Computed values

Within HSE06 on r2SCAN geometries, R3m InGaZnO4 with 11.1% of the In atoms replaced by Mn (1.4×10²¹ cm⁻³) (crystal with Ga and Zn in separate layers, periodic array of neutral dopants, at the undoped r2SCAN lattice, no spin-orbit coupling) (remark: not checked against measurements) is found to have a calculated mean energy of the majority-spin Mn d level in the gap (above the valence band edge) of 0.71 eV, a calculated bottom of the majority-spin Mn d level in the gap (above the valence band edge) of 0.69 eV, a calculated top of the majority-spin Mn d level in the gap (above the valence band edge) of 0.73 eV, a filling of the majority-spin Mn d level in the gap of 100 % and a share on Mn of the majority-spin Mn d level in the gap of 39 %.